* α-cristobalite SiO2(101) with 4.9 single silanols per nm², band of the torsion of OH bonded to Si (one mode per cell) at the reacting site before the step O-Hf(C5H5)2Cl* + H2O → O-Hf(C5H5)2(OH)* + HCl (earlier: HfCp2Cl2 binds at O-H and loses Cl as HCl), 1.6 nm² cell: DFT (PBEsol) (remark: not checked against measurements; less sure, as it couples to atoms that were held) infrared band strength per cell for out-of-plane polarisation 2.5 km/mol